{"formula": "Al2O3-covered 4H-SiC(0001)", "case": "Al atom (bonded to 3 O at 1.80 to 1.88 Å and 1 C at 1.99 Å; 3.1 Å from the defect's centre; 0.9 Å into the amorphous Al2O3 from the interface at the C face (000-1) of 4H-SiC) at a C dangling bond (backed by three Si) (charge 0; spin moment 1 μB; 1.1 Å into the 4H-SiC from the interface at the C face (000-1) of 4H-SiC) in a stack", "xc": "PBEsol ΔSCF on HSE06 geometries", "remark": "atoms' shifts narrowly missed their lab check; one small model of the interface; the mean of any spin-split line; the frozen core made Al's shifts 12% off in test molecules", "Al 2p core-level shift with respect to the mean binding energy in the interior of a-Al2O3 without the defect [eV]": -0.45}
{"formula": "polar Pca2₁ phase of Hf0.5Zr0.5O2 with 3.12 cat.% La and 3.12 cat.% Ta", "case": "fully relaxed (zero stress), one Hf15Zr15LaTaO64 SQS realization, single ferroelectric domain, Voigt axes 1 ∥ long lattice vector and 3 ∥ P counted from fluorite", "xc": "DFT-r2SCAN", "remark": "not checked against measurements", "elastic constant C44 [GPa]": 89, "elastic constant C55 [GPa]": 83, "elastic constant C66 [GPa]": 123}
{"formula": "am-InGaZnO4", "case": "O atom (bonded to 1 Ga and 3 Zn; 3.02 Å from the defect) at interstitial H (charge -1; as H on metal; nearest metals Zn at 1.6 Å, Ga at 1.8 Å, Ga at 2.7 Å, In at 3.1 Å and Ga at 3.3 Å)", "xc": "DFT-r2SCAN", "remark": "not checked against measurements; a learned potential made the glass; usually not the lowest form at this charge; without the cell's charged background, about 0.2 eV higher per unit of positive charge; with the core hole its sign may differ", "ΔEB(O 1s, initial state) with respect to the pristine-film O average [eV]": 0.20, "defect-induced initial-state shift in the O 1s binding energy of the same atom [eV]": -0.07}
{"formula": "amorphous In-Ga-Zn-O (In:Ga:Zn = 1:3:2)", "case": "Zn atom (neighbours O at 1.86 and 1.89 Å; nearest metal Ga at 2.79 Å; 1.39 Å from the defect) at an O vacancy holding one H (charge 0; as H on metal; the missing O was bonded to 2 Ga and 1 Zn; nearest metals Zn at 1.4 Å, Ga at 1.9 Å, Ga at 2.3 Å, Zn at 3.1 Å and Zn at 3.7 Å)", "xc": "HSE06 on r2SCAN geometries", "remark": "not checked against measurements; a learned potential made the glass; the isotropic part lacks core polarization; this form is never the stable one in HSE06", "⁶⁷Zn Fermi contact coupling constant [MHz]": 184, "⁶⁷Zn HFC tensor principal value of least magnitude [MHz]": 170, "⁶⁷Zn hyperfine tensor eigenvalue of second-largest magnitude [MHz]": 177, "zinc-67 principal hyperfine parameter A of largest magnitude [MHz]": 204}
{"formula": "the reaction Ti(N(CH3)2)2Cl* → Ti(N(CH3)2)2* + Cl* on Al-terminated γ-TiAl(110)", "xc": "harmonic transition-state theory on RPBE//rev-vdW-DF2", "remark": "may include the slab's own magnetism", "log10 of the forward rate coefficient in s⁻¹ at 200 °C": 8.9, "log10 of the forward rate coefficient in s⁻¹ at 300 °C": 9.7, "log10 of the forward rate coefficient in s⁻¹ at 400 °C": 10.2, "log10 of the reverse rate constant in s⁻¹ at 300 °C, per site at unit coverages": 12.1}
{"formula": "amorphous In-Ga-Zn-O (In:Ga:Zn = 1:1:4)", "case": "O atom (bonded to 1 Ga and 3 Zn; 2.49 Å from the defect) at an O vacancy holding two H (charge +2; as one H on metal and a hydroxyl; the missing O was bonded to 4 Zn; nearest metals Zn at 2.0 Å, Zn at 2.3 Å, Zn at 2.3 Å, Zn at 2.3 Å and Zn at 3.5 Å)", "xc": "DFT-r2SCAN", "remark": "such values missed their lab check; a learned potential made the glass", "oxygen-17 quadrupolar coupling C_Q [MHz]": 2.86, "quadrupolar asymmetry parameter ηQ": 0.76}
{"formula": "Rh", "sg": "Fm-3m", "case": "free-standing 1.14 nm thick (100) film, 6 atomic layers", "xc": "DFT-r2SCAN", "remark": "this method missed its lab check on elements' work functions", "work function [eV]": 5.09}
{"formula": "atomic O adsorbed on Al/Ni-terminated NiAl(110) precovered with 4.3 CO per nm²", "case": "0.94 nm² cell", "xc": "optB88-vdW//rev-vdW-DF2", "remark": "the same calculation in rev-vdW-DF2 missed its lab check on clean surfaces", "E_f (vs. H2O(g), H2(g)) [eV]": -1.32, "E_ads − E_ads(clean surface), positive if weaker [eV]": -0.36}
{"formula": "amorphous In-Ga-Zn oxide (In:Ga:Zn = 1:4:1)", "case": "O atom (neighbours Ga at 1.87 Å (which has 5 O), Ga at 1.93 Å (4 O), In at 2.15 Å (6 O); 2.85 Å from the defect) at an O vacancy (charge +1; the missing O was bonded to 1 In, 2 Ga and 1 Zn; nearest metals Ga at 1.8 Å, In at 2.3 Å, Zn at 2.7 Å, Ga at 2.8 Å and Zn at 3.2 Å)", "xc": "DFT-r2SCAN", "remark": "a learned potential made the glass; this form is never the stable one in HSE06", "s-like net spin within the atom's PAW radius [electrons]": 0.008, "p-projected spin density integrated over the atomic PAW sphere [electrons]": 0.042}
{"formula": "gas-phase oxidative addition Ru(C2H5)Cp(CO) + SiH2Cl2 → Ru(SiH2Cl)(C2H5)CpCl(CO)", "xc": "transition-state theory with Eckart tunneling on ωB97M-V//ωB97X-D3(BJ)", "remark": "this method missed its lab check on rates; part of the path wasn't followed, so the barrier may be higher; may be far slower at low pressure", "log10 rate constant (cm3 molecule-1 s-1, 100 °C, high-P limit)": -18.3, "log10 rate constant (cm3 molecule-1 s-1, 200 °C, high-P limit)": -17.7, "log10 rate constant (cm3 molecule-1 s-1, 300 °C, high-P limit)": -17.3, "log10 rate constant (cm3 molecule-1 s-1, 400 °C, high-P limit)": -17.0}
{"formula": "the reaction H2O* → OH* + H* on Si-terminated tetragonal MoSi2(112) precovered with 14.5 O per nm²", "case": "1.24 nm² cell", "xc": "harmonic transition-state theory on optB88-vdW//rev-vdW-DF2", "remark": "the same calculation in rev-vdW-DF2 missed its lab check on clean surfaces' barriers; the surface itself rearranges; the layer rearranges into a lower form than its reference; the layer has a lower arrangement that the search missed; the barrier may be too high, as the path starts above the reactants' lowest state; the layer rearranges into a higher form than its reference, and a lower one may exist; may include a further rebuilding of the surface", "log10 of the reverse rate constant in s⁻¹ at 300 °C, per site at unit coverages": -4.5}
{"formula": "amorphous AlF3 (a-AlF3)", "case": "reaction Al* + 3 F* + 2 SiI4(g) → Al vacancy + AlFI2(g) + 2 SiFI3(g) at a top Al atom (originally bonded to 5 F), 1.39 nm² supercell", "xc": "ωB97M-V//r2SCAN+rVV10", "remark": "r2SCAN+rVV10 missed its lab check on which materials etch; one site of one small amorphous model", "overall reaction energy per atom removed [eV]": 3.70}
{"formula": "wurtzite GaN", "sg": "P63mc", "case": "vacancy of Ga next to a vacancy of N, charge -2, atom: N with 3 Ga at 1.85 to 1.86 Å, 2.1 Å from the defect", "xc": "r2SCAN ΔSCF", "remark": "such values missed their lab check", "ΔEB(N 1s) relative to the perfect crystal [eV]": -2.16, "N 1s initial-state CLS vs. defect-free bulk [eV]": -2.17, "final-state contribution to the N 1s core-level shift relative to the perfect crystal [eV]": 0.01}
{"formula": "wz-ZnO with a cation-site Be concentration of 8.33%", "case": "(0001) film, εxx = εyy = +1%, single SQS cell (Zn44Be4O48)", "xc": "r2SCAN+rVV10", "CN_eff(Zn)": 4.0, "mean bond distance of Zn to its bonded neighbours [angstrom]": 1.971, "CN_eff(Be)": 4.0, "mean bond distance of Be to its bonded neighbours [angstrom]": 1.696, "CN_eff(O)": 3.8, "mean bond distance of O to its bonded neighbours [angstrom]": 1.928}
{"formula": "Si32P4O74 model of phosphosilicate glass with one phosphorus atom per eight silicon atoms", "case": "one HF molecule, at the migration bottleneck of one glass model, centred 2.12 Å from the nearest atom before gas insertion, tightest contact 1.96 Å from guest H to host O", "xc": "transition-state theory on r2SCAN+rVV10", "remark": "not checked against measurements; the glass is a bond-switching model; may hold only below about 10^-1 Pa; a lower path may be missing; uncertain by an order of magnitude or more; a real film may be far more permeable", "base-10 logarithm of the gas permeability of that cell in mol/(m·s·Pa) at 25 °C in the dilute limit": -13.5}
{"formula": "free-standing (101) slab of polar orthorhombic (Pca21) HfO2 with 8 cation layers", "case": "polar c axis, 1×2 supercell, 1 OH⁻ adsorbed on the positive surface and as many H⁺ on the negative surface per 73 Å² cell", "xc": "LDA on r2SCAN+rVV10 geometries", "remark": "not checked against measurements; includes the effect of the field from its faces' net charge", "surface excess energy per unit area relative to the parent crystal and gaseous H2O at 0 K, averaged over both sides [J m-2]": 1.773, "energy above the monoclinic bulk (space group P21/c), with H2O referenced to the free molecule at 0 K [meV per cation]": 552.0, "reaction energy ΔE per +/− charge pair deposited on the surfaces of the adsorbate-free slab, with H2O as reactant (negative if downhill) [eV]": -3.936}
{"formula": "4H-SiC (P63mc) with Ga on 1.56% of the Si sites (7.6×10²⁰ cm⁻³)", "case": "periodic array of neutral dopants, site beside 4 C (hexagonal), at the undoped r2SCAN lattice, site symmetry 3m, no spin-orbit coupling", "xc": "HSE06 on r2SCAN geometries", "remark": "not checked against measurements; another form is close in energy, and other methods may prefer it", "M_rms·V_cell for dopant scattering of holes (q = 0.59 Å⁻¹, states 0.14 eV from Ev) [eV Å³]": 120}
{"formula": "gas-phase ion-pair formation e⁻ + GaH(OMe)2 → GaH(OMe)⁺ + OCH3⁻ + e⁻", "xc": "B2GP-PLYP-D3(BJ)//ωB97X-D3(BJ)", "remark": "not checked against measurements", "minimum energy thermochemically required for the reaction at 0 K [eV]": 9.43}
{"formula": "AlMo3", "sg": "Pm-3n", "case": "(110) surface plane, outer planes as cut: Mo2/Mo2/Al2/Mo2 at depths of 0.0/0.9/1.8/2.6 Å", "xc": "optB88-vdW//rev-vdW-DF2", "remark": "not checked against measurements", "electron work function [eV]": 4.7}
{"formula": "TaCl5 + SiI3 → TaCl4 + SiClI3 reaction with all species adsorbed on Si-terminated TaSi2(10-12)", "xc": "RPBE//rev-vdW-DF2", "remark": "this method puts whole depositions too far uphill", "reaction energy relative to isolated adsorbed species, without coadsorbate interactions [eV]": 0.65}
{"formula": "the gas-phase dissociative electron attachment e⁻ + GeH2Cl2 → GeHCl2⁻ + H", "xc": "B2GP-PLYP-D3(BJ)//ωB97X-D3(BJ)", "remark": "not checked against measurements", "minimum energy thermochemically required for the reaction at 0 K [eV]": 0.38}
{"formula": "gaseous Ru(Me-amd)2(CO)2⁻", "case": "doublet, anion of: dicarbonylbis(N,N'-dimethylacetamidinato)ruthenium", "xc": "ωB97X-D3(BJ)", "zero-point vibrational energy [eV]": 7.570}
{"formula": "single Mo adatom on the Ta(110) surface alloy with 25 at.% Zn in the outermost layer", "xc": "r2SCAN+rVV10", "remark": "not checked against measurements; the added element's arrangement is assumed", "adatom migration barrier for hopping in the most favorable direction [eV]": 1.251, "barrier for replacement of a surface-layer atom by the adatom (exchange process) [eV]": 1.110}
{"formula": "β-Si3N4(0001) with 6.0 OH/nm² and 6.0 NH/nm²", "case": "reaction C4H12NOSi* + H* → C4H13NOSi at a full inhibitor layer of bis(dimethylamino)dimethylsilane (bound by SiMe2(NMe2)2 + H* → SiC4H12N* + C2H7N; 2.0 per nm²), surface cell area 1.50 nm²", "xc": "transition-state theory on optB88-vdW//r2SCAN+rVV10", "remark": "r2SCAN+rVV10 missed its lab check on layers' densities and losses; the adsorbed product is no minimum; the product isn't quite the equation's; the products lie above the transition state; the slab has a lower form", "log10 of net reaction events per site per second at 150 °C, disregarding competing reactions": -31.8, "log10 of net reaction events per site per second at 250 °C, disregarding competing reactions": -21.9, "log10 of net reaction events per site per second at 350 °C, disregarding competing reactions": -15.2, "log10 of net reaction events per site per second at 450 °C, disregarding competing reactions": -10.3}
{"formula": "Fe2P-type Pt2Ge", "sg": "P-62m", "case": "r2SCAN-relaxed structure", "xc": "LAK + Boltzmann transport with a constant mean free path", "remark": "the same calculation in r2SCAN missed its lab check; the mean Hall coefficient's sign depends on the scattering that is assumed", "Hall carrier concentration nH at 295 K (from the magnitude of the mean RH) [×10²² cm⁻³]": 2.04, "ratio of Hall mobility to mean free path (in nm) at 295 K [cm²/(V s)]": 1.46}
{"formula": "bare W(110)", "case": "dichlorobis(cyclopentadienyl)hafnium adsorbed on a full inhibitor layer of aniline (bound by aniline → C6H6N* + ½ H2; 2.0 per nm²), 1.48 nm² cell, gas at 10 Pa", "xc": "transition-state theory on rev-vdW-DF2//r2SCAN+rVV10", "remark": "not checked against measurements; with estimated vibrations", "log10(θ) at adsorption-desorption equilibrium for the intact molecule, 250 °C, reactions ignored": -5.8}
{"formula": "the gas-phase reaction MoOCl4 + cyclo[OSiH2OSiH2OSiH2] → MoO(OSiH2OSiH2OSiH2Cl)Cl3", "case": "second reactant: a molecular model of a siloxane ring of three Si; surface modeled: silica", "xc": "transition-state theory with Eckart tunneling on ωB97M-V//ωB97X-D3(BJ)", "remark": "not checked against measurements", "log10 rate constant (cm3 molecule-1 s-1, 100 °C, high-P limit)": -24.4, "log10 rate constant (cm3 molecule-1 s-1, 200 °C, high-P limit)": -22.4, "log10 rate constant (cm3 molecule-1 s-1, 300 °C, high-P limit)": -21.1, "log10 rate constant (cm3 molecule-1 s-1, 400 °C, high-P limit)": -20.1}
{"formula": "P21/c monoclinic Hf0.5Zr0.5O2 with 3.12% Y and 3.12% Sc cation-site substitution and 1.56% compensating O-site vacancies", "case": "fully relaxed, single Hf15Zr15YScO63 SQS", "xc": "DFT (LDA)", "remark": "not checked against measurements", "mean optical dielectric constant": 5.07}
{"formula": "rutile SnO2", "sg": "P4_2/mnm", "case": "C atom occupying an O lattice site (C(O)), q = +4, C relaxed into a vacancy–C_i-like complex, phonon–electron scattering omitted, n_def = 1 × 10^20 cm^-3, directional avg.", "xc": "HSE06 (partly with r2SCAN force constants) + T-matrix and Boltzmann transport", "remark": "the same calculation in r2SCAN missed its lab check on dopants that give free carriers; the defect's scattering is probably a little low; rough, as a distortion around the defect is nearly unstable", "lattice thermal conductivity κL at 300 K including only the force-constant perturbation of the defect [W/(m K)]": 18.9}
{"formula": "formation of BCl2SiClF2 from BCl3 and SiF2 via gas-phase insertion", "xc": "transition-state theory with Eckart tunneling on PBE0-D3(BJ)//ωB97X-D3(BJ)", "remark": "the same calculation in ωB97M-V missed its lab check on rates; may be far slower at low pressure", "log10 rate constant (cm3 molecule-1 s-1, 100 °C, high-P limit)": -14.4, "log10 rate constant (cm3 molecule-1 s-1, 200 °C, high-P limit)": -14.3, "log10 rate constant (cm3 molecule-1 s-1, 300 °C, high-P limit)": -14.2, "log10 rate constant (cm3 molecule-1 s-1, 400 °C, high-P limit)": -14.1}
{"formula": "clean GaAs(001) β2(2×4)", "case": "reaction In(CH3)3(g) → In(CH3)2* + CH3* (dissociative adsorption) at the two atoms of one dimer (bare As and bare As), top-layer dimer, 2.55 nm² cell", "xc": "r2SCAN+rVV10", "R(In-As) in the transition-state geometry, new bond [angstrom]": 4.34, "R(C-As) in the transition-state geometry, new bond [angstrom]": 2.35, "transition-state interatomic distance of the In–C bond broken in the reaction [angstrom]": 2.59, "lower bound on the size of the imaginary frequency along the reaction coordinate at the TS [1/cm]": 179}
{"formula": "[Fe(H2P2O7)(H2O)4]+ in water", "case": "octahedral, sextet, ligand bound by 2 phosphoryl O, protonated at phosphoryl O ×2; ligand, in any protonation state: pyrophosphate", "xc": "B3LYP-D4/C-PCM with no outer waters", "internuclear distance between the most positively charged H and the O bonded to it [angstrom]": 0.973, "ZPE correction [kJ/mol]": 401.5, "CN(Fe)": 6}